Calculated properties

GaAs5 (Cc), at 2 GPa | optB88-vdW | volume: 23.7 Å³/atom